We ran LDA on Al₂SeS in R3m, No. 160 (keeping the Ga₂SeS lattice) and found that its calculated E_g is 0.9 eV. When Al₅Ga₃As₈ in P3m1, No. 156 (-2.4% (112̄0) biaxial strain) is calculated with PBE0@PBE, the calculated E_g is 2.1 eV. When w-BN in P6₃mc, No. 186 (+1.5% (0001) biaxial strain) is calculated with WC, the calculated E_g is 5.2 eV. Measurements on unstrained BN (hexagonal, P63/mmc) find a band gap of 5.96 eV (indirect). We ran LDA on Ni₉CoFeMn in Amm2, No. 38 and found that its calculated E_g is 0.0 eV. We ran HSE06@PBE on SnGe₂Se₃ in Cm, No. 8 and found that its calculated E_g is 0.2 eV. When SnSi₃O₈ in Cmmm, No. 65 (uniaxial strain ∥ [100]: +2.4%) is calculated with HSE06@PBE, the calculated E_g is 5.3 eV. We ran LDA on MnP-type NiSi in Pnma, No. 62 (uniaxial strain ∥ [001]: +2.4%) and found that its calculated E_g is 0.0 eV. In experiments on unstrained NiSi (Pnma), the band gap is 0 eV (metallic, no gap). We ran HSE06@PBE on Ga₃InSe₂S₂ in P3m1, No. 156 (at 1.5 GPa) and found that its calculated E_g is 1.7 eV.